## Hf0.5Zr0.5O2, polar orthorhombic phase (Pca21), Hf16Zr16O64 SQS supercell, one configuration, matched to the polar phase's (001) plane at +1% biaxial strain, own lowest-energy orientation
HSE06 on r²SCAN+rVV10 geometries results
remark: not checked against measurements
total energy difference with respect to the Pca2_1 ferroelectric film: -4.0 meV per formula unit

## Pca2₁ HfO2 with 3.12% Sr on cation sites, compensated by vacancies on 1.56% of O sites, Hf31SrO63 SQS supercell, one configuration, matched to the polar phase's (111) plane at +2% biaxial strain, own lowest-energy orientation
r²SCAN results
remark: not checked against measurements
total energy difference with respect to the Pca2_1 ferroelectric film: 0.0 meV per formula unit

## monoclinic (P21/c) Hf0.5Zr0.5O2 with Y on 6.25% of the cation sites and compensating vacancies on 1.56% of the O sites, clamped to the polar phase's (111) plane at +3% biaxial strain, in its own lowest orientation, one quasi-random Hf15Zr15Y2O63 cell
r²SCAN+rVV10 results
remark: not checked against measurements
total energy difference with respect to the Pca2_1 ferroelectric film: -35.6 meV per formula unit

## antipolar orthorhombic (Pbca) ZrO2 with Y on 6.25% of the cation sites and compensating vacancies on 1.56% of the O sites, clamped to the polar phase's (001) plane at -2% biaxial strain, in its own lowest orientation, one quasi-random Zr30Y2O63 cell
GGA-PBEsol results
remark: not checked against measurements
total energy difference with respect to the Pca2_1 ferroelectric film: -35.8 meV per formula unit

## vacancy-compensated Gd-doped ZrO2 (monoclinic, P21/c) with 6.25% Gd on cation sites and 1.56% vacancies on O sites, Zr30Gd2O63 SQS supercell, one configuration, matched to the polar phase's (111) plane at +2% biaxial strain, own lowest-energy orientation
r²SCAN+rVV10 results
remark: not checked against measurements
total energy difference with respect to the Pca2_1 ferroelectric film: -0.2 meV per formula unit

## cerium-doped Hf0.5Zr0.5O2, antipolar orthorhombic phase (Pbca), dopant concentration 6.25% of cation sites, Hf15Zr15Ce2O64 SQS supercell, one configuration, matched to the polar phase's (001) plane at +2% biaxial strain, own lowest-energy orientation
r²SCAN+rVV10 results
remark: not checked against measurements
total energy difference with respect to the Pca2_1 ferroelectric film: -17.7 meV per formula unit

## vacancy-compensated Ba-doped HfO2 (monoclinic, P21/c) with 3.12% Ba on cation sites and 1.56% vacancies on O sites, Hf31BaO63 SQS supercell, one configuration, matched to the polar phase's (111) plane at +1% biaxial strain, own lowest-energy orientation
GGA-PBEsol results
remark: not checked against measurements
total energy difference with respect to the Pca2_1 ferroelectric film: 21.0 meV per formula unit

## monoclinic (P21/c) HfO2, clamped to the polar phase's (011) plane at +1% biaxial strain, in its own lowest orientation
r²SCAN+rVV10 results
remark: not checked against measurements
total energy difference with respect to the Pca2_1 ferroelectric film: 76.8 meV per formula unit

## Pca2₁ Hf0.5Zr0.5O2 with 3.12% Ca on cation sites, compensated by vacancies on 1.56% of O sites, Zr16Hf15CaO63 SQS supercell, one configuration, matched to the polar phase's (001) plane at 0% biaxial strain, own lowest-energy orientation
DFT-LDA results
remark: not checked against measurements
total energy difference with respect to the Pca2_1 ferroelectric film: 0.0 meV per formula unit

## titanium-doped tetragonal-phase Hf0.5Zr0.5O2 (P42/nmc), doping level 6.25% of cation sites, Hf15Zr15Ti2O64 SQS supercell, one configuration, matched to the polar phase's (111) plane at +2% biaxial strain, own lowest-energy orientation
GGA-PBEsol results
remark: the same calculation in r2SCAN+rVV10 missed its lab check; the tetragonal cell is distorted, and is tetragonal only on average
total energy difference with respect to the Pca2_1 ferroelectric film: 16.6 meV per formula unit

## P42/nmc-phase HfO2 whose cation sites are 3.12% Ca and whose O sites are 1.56% vacant, the vacancies compensating the dopant, Hf31CaO63 SQS supercell, one configuration, matched to the polar phase's (111) plane at -1% biaxial strain, own lowest-energy orientation
r²SCAN+rVV10 results
remark: this method missed its lab check; the tetragonal cell is distorted, and is tetragonal only on average
total energy difference with respect to the Pca2_1 ferroelectric film: 46.0 meV per formula unit

## Pca2₁ ZrO2 with 3.12% Ca on cation sites, compensated by vacancies on 1.56% of O sites, Zr31CaO63 SQS supercell, one configuration, matched to the polar phase's (111) plane at 0% biaxial strain, own lowest-energy orientation
r²SCAN results
remark: not checked against measurements
total energy difference with respect to the Pca2_1 ferroelectric film: 0.0 meV per formula unit

## m-phase ZrO2 with P21/c symmetry, polar-phase (001) in-plane lattice, ε∥ = +3%, this phase in its lowest-energy epitaxial orientation
HSE06 on r²SCAN+rVV10 geometries results
remark: not checked against measurements
total energy difference with respect to the Pca2_1 ferroelectric film: -129.1 meV per formula unit

## monoclinic (P21/c) HfO2 with Ce on 6.25% of the cation sites, clamped to the polar phase's (111) plane at 0% biaxial strain, in its own lowest orientation, one quasi-random Hf30Ce2O64 cell
GGA-PBEsol results
remark: not checked against measurements; the monoclinic phase is strongly distorted
total energy difference with respect to the Pca2_1 ferroelectric film: 36.4 meV per formula unit

## P42/nmc-phase Hf0.5Zr0.5O2 whose cation sites are 6.25% Al and whose O sites are 1.56% vacant, the vacancies compensating the dopant, Hf15Zr15Al2O63 SQS supercell, one configuration, matched to the polar phase's (111) plane at 0% biaxial strain, own lowest-energy orientation
HSE06 on r²SCAN+rVV10 geometries results
remark: the same calculation in r2SCAN+rVV10 missed its lab check; the tetragonal cell is distorted, and is tetragonal only on average
total energy difference with respect to the Pca2_1 ferroelectric film: 16.1 meV per formula unit

## polar Pca2₁ phase of ZrO2 with 6.25 cat.% Ge, Zr30Ge2O64 SQS supercell, one configuration, matched to the polar phase's (001) plane at +2% biaxial strain, own lowest-energy orientation
r²SCAN+rVV10 results
remark: not checked against measurements
total energy difference with respect to the Pca2_1 ferroelectric film: -11.0 meV per formula unit

## monoclinic (P21/c) Hf0.5Zr0.5O2 with La on 6.25% of the cation sites and compensating vacancies on 1.56% of the O sites, clamped to the polar phase's (111) plane at -3% biaxial strain, in its own lowest orientation, one quasi-random Hf15Zr15La2O63 cell
r²SCAN+rVV10 results
remark: not checked against measurements
total energy difference with respect to the Pca2_1 ferroelectric film: 29.1 meV per formula unit

## polar orthorhombic (Pca21) Hf0.5Zr0.5O2 with Sc on 6.25% of the cation sites and compensating vacancies on 1.56% of the O sites, clamped to the polar phase's (111) plane at -3% biaxial strain, in its own lowest orientation, one quasi-random Hf15Zr15Sc2O63 cell
HSE06 on r²SCAN+rVV10 geometries results
remark: not checked against measurements
total energy difference with respect to the Pca2_1 ferroelectric film: -1.6 meV per formula unit

## P42/nmc-phase HfO2 whose cation sites are 3.12% Mg and whose O sites are 1.56% vacant, the vacancies compensating the dopant, Hf31MgO63 SQS supercell, one configuration, matched to the polar phase's (111) plane at -2% biaxial strain, own lowest-energy orientation
r²SCAN results
remark: the same calculation in r2SCAN+rVV10 missed its lab check; the tetragonal cell is distorted, and is tetragonal only on average
total energy difference with respect to the Pca2_1 ferroelectric film: 39.1 meV per formula unit

## polar orthorhombic (Pca21) HfO2 with uncompensated vacancies on 3.12% of the O sites, clamped to the polar phase's (111) plane at -2% biaxial strain, in its own lowest orientation, Hf32O62 cell
GGA-PBEsol results
remark: not checked against measurements
total energy difference with respect to the Pca2_1 ferroelectric film: -0.3 meV per formula unit

## monoclinic (P21/c) ZrO2 with Sr on 3.12% of the cation sites and compensating vacancies on 1.56% of the O sites, clamped to the polar phase's (001) plane at +2% biaxial strain, in its own lowest orientation, one quasi-random Zr31SrO63 cell
HSE06 on r²SCAN+rVV10 geometries results
remark: not checked against measurements
total energy difference with respect to the Pca2_1 ferroelectric film: -84.8 meV per formula unit

## titanium-doped tetragonal-phase ZrO2 (P42/nmc), doping level 6.25% of cation sites, Zr30Ti2O64 SQS supercell, one configuration, matched to the polar phase's (001) plane at -1% biaxial strain, own lowest-energy orientation
r²SCAN results
remark: the same calculation in r2SCAN+rVV10 missed its lab check
total energy difference with respect to the Pca2_1 ferroelectric film: 21.0 meV per formula unit

## germanium-doped Hf0.5Zr0.5O2, antipolar orthorhombic phase (Pbca), dopant concentration 6.25% of cation sites, Hf15Zr15Ge2O64 SQS supercell, one configuration, matched to the polar phase's (111) plane at -2% biaxial strain, own lowest-energy orientation
r²SCAN+rVV10 results
remark: not checked against measurements
total energy difference with respect to the Pca2_1 ferroelectric film: -12.1 meV per formula unit

## Pca2₁ ZrO2 with 6.25% Al on cation sites, compensated by vacancies on 1.56% of O sites, Zr30Al2O63 SQS supercell, one configuration, matched to the polar phase's (111) plane at 0% biaxial strain, own lowest-energy orientation
r²SCAN+rVV10 results
remark: not checked against measurements
total energy difference with respect to the Pca2_1 ferroelectric film: 0.0 meV per formula unit

## vacancy-compensated Ba-doped ZrO2 (monoclinic, P21/c) with 3.12% Ba on cation sites and 1.56% vacancies on O sites, Zr31BaO63 SQS supercell, one configuration, matched to the polar phase's (001) plane at -1% biaxial strain, own lowest-energy orientation
HSE06 on r²SCAN+rVV10 geometries results
remark: not checked against measurements
total energy difference with respect to the Pca2_1 ferroelectric film: -35.4 meV per formula unit

## nonpolar orthorhombic Pbcn polymorph of HfO2 at an Al cation fraction of 6.25% and a compensating O-vacancy site fraction of 1.56%, Hf30Al2O63 SQS supercell, one configuration, matched to the polar phase's (001) plane at -3% biaxial strain, own lowest-energy orientation
DFT-LDA results
remark: not checked against measurements
total energy difference with respect to the Pca2_1 ferroelectric film: 39.1 meV per formula unit

## monoclinic HfO2 (P21/c) with uncompensated O vacancies on 1.56% of O sites, sharing the in-plane lattice of the polar phase's (001) film at -2% biaxial strain, in the orientation where its own energy is lowest, Hf32O63 computational cell
GGA-PBEsol results
remark: not checked against measurements
total energy difference with respect to the Pca2_1 ferroelectric film: -45.9 meV per formula unit

## antipolar orthorhombic (Pbca) Hf0.5Zr0.5O2 with Mg on 3.12% of the cation sites and compensating vacancies on 1.56% of the O sites, clamped to the polar phase's (001) plane at 0% biaxial strain, in its own lowest orientation, one quasi-random Zr16Hf15MgO63 cell
r²SCAN results
remark: not checked against measurements
total energy difference with respect to the Pca2_1 ferroelectric film: -8.4 meV per formula unit

## Pca2₁ Hf0.5Zr0.5O2 with 6.25% Ga on cation sites, compensated by vacancies on 1.56% of O sites, Hf15Zr15Ga2O63 SQS supercell, one configuration, matched to the polar phase's (001) plane at -1% biaxial strain, own lowest-energy orientation
r²SCAN results
remark: not checked against measurements
total energy difference with respect to the Pca2_1 ferroelectric film: 0.0 meV per formula unit

## P42/nmc-phase Hf0.5Zr0.5O2 whose cation sites are 6.25% Gd and whose O sites are 1.56% vacant, the vacancies compensating the dopant, Hf15Zr15Gd2O63 SQS supercell, one configuration, matched to the polar phase's (111) plane at +1% biaxial strain, own lowest-energy orientation
HSE06 on r²SCAN+rVV10 geometries results
remark: the same calculation in r2SCAN+rVV10 missed its lab check; the tetragonal cell is distorted, and is tetragonal only on average
total energy difference with respect to the Pca2_1 ferroelectric film: 22.9 meV per formula unit

## silicon-doped tetragonal-phase Hf0.5Zr0.5O2 (P42/nmc), doping level 6.25% of cation sites, Hf15Zr15Si2O64 SQS supercell, one configuration, matched to the polar phase's (111) plane at 0% biaxial strain, own lowest-energy orientation
r²SCAN results
remark: the same calculation in r2SCAN+rVV10 missed its lab check; the tetragonal cell is distorted, and is tetragonal only on average
total energy difference with respect to the Pca2_1 ferroelectric film: -18.5 meV per formula unit

## P21/c HfO2 with 6.25% of the cations replaced by Ti, Hf30Ti2O64 SQS supercell, one configuration, matched to the polar phase's (001) plane at -2% biaxial strain, own lowest-energy orientation
r²SCAN+rVV10 results
remark: not checked against measurements
total energy difference with respect to the Pca2_1 ferroelectric film: -41.5 meV per formula unit